Calculated properties

| Formula | Space group | System | Theory | Result |
|---|---|---|---|---|
| ordered In₀.₅Ga₀.₂₅Al₀.₂₅P | No. 6 | -1% [010] uniaxial strain | HSE06 | distance from Al to its farthest first-shell neighbor 2.430 angstrom; ⟨ε_⊥⟩ 0.252 % |
| ordered Sc₃Al₀.₅Ga₀.₅Si₂ | No. 12 | (001) plane strained biaxially by +0.8% | r2SCAN | distance from Al to its farthest first-shell neighbor 2.822 angstrom; out-of-plane strain normal to (001) -0.197 % |
| Al₂Ru | No. 70 | (100) plane strained biaxially by -1% | r2SCAN | distance from Al to its farthest first-shell neighbor 2.725 angstrom; out-of-plane strain normal to (100) 0.506 % |
| Al₂CoY | No. 63 | - | r2SCAN | distance from Al to its farthest first-shell neighbor 2.763 angstrom |
| Al₂NP | No. 26 | (010) plane strained biaxially by -2% | r2SCAN | distance from Al to its farthest first-shell neighbor 1.958 angstrom; out-of-plane strain normal to (010) 1.523 % |
| ordered In₀.₂₅Al₀.₇₅P₀.₅Sb₀.₅ | No. 8 | (001) plane strained biaxially by +2% | HSE06 | distance from Al to its farthest first-shell neighbor 2.693 angstrom; out-of-plane strain normal to (001) -1.584 % |
| Al₃N₂P | No. 44 | - | r2SCAN | distance from Al to its farthest first-shell neighbor 1.953 angstrom |
| AlBNP | Pmm2 | -1.2% uniaxial strain along [001] | r2SCAN | distance from Al to its farthest first-shell neighbor 1.907 angstrom; ⟨ε_⊥⟩ 0.317 % |
| AgAlTe₂ | No. 31 | (100) plane strained biaxially by -0.8% | r2SCAN | distance from Al to its farthest first-shell neighbor 2.739 angstrom; out-of-plane strain normal to (100) 0.787 % |
| ordered Ga₀.₅Al₀.₅N | No. 59 | pressure: 8 GPa | r2SCAN | distance from Al to its farthest first-shell neighbor 2.045 angstrom; (V − V_0)/V_0 -2.833 % |
| Sc2AlN3 | Immm | +3.6% uniaxial strain along [010] | HSE06 | distance from Al to its farthest first-shell neighbor 2.296 angstrom; ⟨ε_⊥⟩ -0.793 % |
| AlAs₂B₂P | No. 44 | +2% [010] uniaxial strain | PBEsol | distance from Al to its farthest first-shell neighbor 2.456 angstrom; ⟨ε_⊥⟩ -0.409 % |
| ordered Sc₀.₂₅In₀.₂₅Al₀.₅N | No. 10 | pressure: 6 GPa | r2SCAN | distance from Al to its farthest first-shell neighbor 2.091 angstrom; (V − V_0)/V_0 -2.441 % |
| GaAl5P5As | Cm | at 3 GPa | r2SCAN | distance from Al to its farthest first-shell neighbor 2.409 angstrom; (V − V_0)/V_0 -3.159 % |
| ordered In₀.₅Ga₀.₂₅Al₀.₂₅P₀.₇₅Sb₀.₂₅ | No. 8 | (001) plane strained biaxially by +1% | HSE06 | distance from Al to its farthest first-shell neighbor 2.615 angstrom; out-of-plane strain normal to (001) -0.991 % |
| Al₂GaN₄Y | No. 25 | - | r2SCAN | distance from Al to its farthest first-shell neighbor 1.942 angstrom |
| ordered In₀.₅Al₀.₂₅Ga₀.₂₅Se | No. 8 | - | HSE06 | distance from Al to its farthest first-shell neighbor 2.436 angstrom |
| AlFe₂Zr₂ | No. 71 | - | r2SCAN | distance from Al to its farthest first-shell neighbor 2.547 angstrom |
| θ-Al₂O₃ | - | (001) plane strained biaxially by -2% | r2SCAN | distance from Al to its farthest first-shell neighbor 1.967 angstrom; out-of-plane strain normal to (001) 1.128 % |
| ordered ScAl₀.₂₅Ga₀.₇₅ | No. 8 | pressure: 20 GPa | r2SCAN | distance from Al to its farthest first-shell neighbor 2.828 angstrom; (V − V_0)/V_0 -16.63 % |
| ordered Ga₀.₅Al₀.₅BN₂ | No. 38 | (001) plane strained biaxially by +1.6% | r2SCAN | distance from Al to its farthest first-shell neighbor 1.854 angstrom; out-of-plane strain normal to (001) -1.086 % |
| AlO₄W | No. 65 | (001) plane strained biaxially by +1% | r2SCAN | distance from Al to its farthest first-shell neighbor 1.917 angstrom; out-of-plane strain normal to (001) -0.620 % |
| AlBN₂ | No. 26 | pressure: 2 GPa | r2SCAN | distance from Al to its farthest first-shell neighbor 1.878 angstrom; (V − V_0)/V_0 -0.717 % |
| AlGa₅N₆ | No. 65 | (001) plane strained biaxially by +2% | r2SCAN | distance from Al to its farthest first-shell neighbor 2.136 angstrom; out-of-plane strain normal to (001) -1.820 % |